DFT results

| Compound | Symmetry | System | Theory | Result |
|---|---|---|---|---|
| Hf2Co2Cu | P4/mbm | - | r2SCAN meta-GGA | D_calc 11.94 g/cm^3; avg. NN distance r_NN 2.532 Å; cell parameter a 6.749 Å; unit-cell parameter c 3.287 Å; mean bond length between the Cu site and its 14 nearest neighbours 2.936 Å |
| Hg3Zn4S3Te4 | R3m | - | r2SCAN meta-GGA | D_calc 6.369 g/cm^3; avg. NN distance r_NN 2.532 Å; cell parameter a 4.243 Å; unit-cell parameter c 73.76 Å; mean bond length between the Hg site and its 4 nearest neighbours 2.715 Å |
| Ba4Pt | Pm-3m | +0.75% biaxial strain parallel to (001) | r2SCAN meta-GGA | D_calc 4.721 g/cm^3; avg. NN distance r_NN 3.457 Å; shortest bond length from Pt to its first coordination sphere 3.172 Å; longest Pt bond length in the first coordination shell 3.212 Å; strain perpendicular to the (001) plane -0.489 % |
| MnFe3Pd3Ni | Pmm2 | - | DFT (PBEsol) | D_calc 9.709 g/cm^3; avg. NN distance r_NN 2.568 Å; cell parameter a 2.663 Å; lattice parameter b 3.644 Å; unit-cell parameter c 10.58 Å; mean bond length between the Pd site and its 12 nearest neighbours 2.641 Å |